First-principles data

## I₂O₈RbV (space group P1̄)
PBE+U results
magnetic moment per atom: 0.00 μ_B/atom

## rock-salt TiN (space group Fm-3m), +3% biaxial strain in the (001) plane
GGA-PBE results
remark: without LO-TO splitting
highest optical phonon frequency at Γ: 531 1/cm